Task: estimate the GFN1-xTB (tight binding) result for ordered InP<sub>0.8</sub>As<sub>0.2</sub> (R3m).
Answer: shear modulus (Hill average) 22.18 GPa, Young's modulus (Hill average) 59.69 GPa, elastic constant C11 98.90 GPa, elastic constant C12 50.28 GPa, elastic constant C13 44.28 GPa and elastic constant C33 105.0 GPa

Task: estimate the SevenNet-l3i5 (machine-learned potential) result for Bi<sub>3</sub>Sb<sub>5</sub> (Cm) (Cm order with 58% unlike pairs).
Answer: shear modulus (Hill average) 12.85 GPa, Young's modulus (Hill average) 34.71 GPa and energy relative to the R3m order 1.030 meV/atom

Q: What does PET-OMat-S (machine-learned potential) give for AlIn<sub>2</sub>P<sub>5</sub>Sb<sub>2</sub> (Cm) (remark: doubtful)?
A: The shear modulus (Hill average) is 14.19 GPa, the Young's modulus (Hill average) is 38.33 GPa, the Poisson's ratio (Hill average) is 0.351, the longitudinal speed of sound in a polycrystal is 3.845 km/s, the transverse speed of sound in a polycrystal is 1.844 km/s and the elastic Debye temperature is 208.2 K.

Q: What does PBEsol give for AsLi<sub>3</sub> (P6<sub>3</sub>/mmc)?
A: The shear modulus (Hill average) is 30.82 GPa, the Young's modulus (Hill average) is 72.08 GPa, the elastic constant C11 is 90.47 GPa, the elastic constant C12 is 19.94 GPa and the elastic constant C13 is 3.24 GPa.

Task: estimate the PET-OMat-S (machine-learned potential) result for ordered Ru<sub>2</sub>Ge<sub>0.5</sub>Si<sub>0.5</sub> (P-6).
Answer: shear modulus (Hill average) 70.32 GPa, Young's modulus (Hill average) 190.6 GPa, elastic constant C11 290.4 GPa, elastic constant C12 208.1 GPa, elastic constant C13 165.1 GPa and elastic constant C33 323.1 GPa

Q: What does LAK give for wurtzite AlSb (P63mc)?
A: The shear modulus (Hill average) is 33.34 GPa, the Young's modulus (Hill average) is 82.48 GPa, the elastic constant C11 is 101.4 GPa, the elastic constant C12 is 32.62 GPa and the elastic constant C13 is 21.36 GPa.
As measured, AlSb (F-43m) has a shear modulus of 33 GPa (polycrystal, 298 K). As measured, AlSb (zincblende, F-43m) has a Young's modulus of 79.4 GPa (isotropic polycrystal average).

Task: estimate the PET-OMat-S (machine-learned potential) result for TiCoCu (Imma).
Answer: shear modulus (Hill average) 61.21 GPa, Young's modulus (Hill average) 162.4 GPa, Poisson's ratio (Hill average) 0.327, longitudinal speed of sound in a polycrystal 5.699 km/s, transverse speed of sound in a polycrystal 2.890 km/s and elastic Debye temperature 411.6 K

Task: estimate the MACE-MPA-0 (machine-learned potential) result for AlGaInSb<sub>3</sub> (Cm).
Answer: shear modulus (Hill average) 22.25 GPa, Young's modulus (Hill average) 57.61 GPa, Poisson's ratio (Hill average) 0.294, Vickers hardness (empirical estimate) 3.360 GPa, longitudinal speed of sound in a polycrystal 3.898 km/s and transverse speed of sound in a polycrystal 2.104 km/s